Calculated properties

CsNbP2O8 (C2/m, #12), nitrogen dopant on an oxygen site (N_O) (site 1 of 3), 1/24 substitution by DSH → theoretical energy gap between occupied and unoccupied states 4.293 eV, net spin magnetic moment per cell 1 μ_B, maximum spin magnetic moment on a single atom 0.574 μ_B
Ba2SrIn2As2P2 (Cm, #8) by MACE-MPA-0+D3(BJ) (machine-learned potential) → K_0 44 GPa
Y3RhGa3Si2 (P31m), neutral Y interstitial, 27-atom cell by HSE06 → DOS within ~0.4 eV of E_F 0.287 states/eV per atom
titanium monofluoride (R-3m, #166), two-dimensional structure, 1-layer by HSE06+D3(BJ) (remark: doubtful) → E_vac − E_F 3.79 eV
WTlOBr4 (P-1, #2) by optB86b-vdW → DOS within ~0.4 eV of E_F 0.581 states/eV per atom
Sc5SiS4 (I4/m, #87), gallium dopant on a silicon site (Ga_Si), 1/4 substitution by r²SCAN → substitutional energy 0.49 eV
ordered In0.2Al0.8N(100) surface (I-4, #82), film thickness 7.1 Å by r²SCAN+SOC → E_vac − E_VBM 5.94 eV
Fe3Co8Pd2 (C2/m) by r²SCAN → net spin moment 1.81 Bohr magnetons per atom
Nb2Pt9Au (P4/mmm, #123), titanium dopant on a niobium site (Ti_Nb), 1/8 substitution by r²SCAN → lattice parameter a 3.977 Å, c 11.89 Å, average nearest-neighbor distance at the 12-coordinate dopant site 2.782 Å, per-atom volume change ΔV/V_0 -0.335 %
MnGaGe (P4/nmm, #129), antimony dopant on a germanium site (Sb_Ge), 1/8 substitution by PBEsol (remark: doubtful) → net spin magnetic moment per cell 12.54 μ_B
V2W2B3C (Cm, #8) by PBEsol (remark: doubtful: the cell and its end members may not have kept one structure) → VWB2–VWC2 mixing energy (Amm2 endmembers as reference) 110.7 meV atom⁻¹
Mg3CuAl3Ge2 (P-62m, #189) by r²SCAN → lattice parameter a 6.678 Å, c 4.018 Å, density 3.881 g/cm3, average nearest-neighbour interatomic distance 2.609 Å, shortest interatomic distance 2.563 Å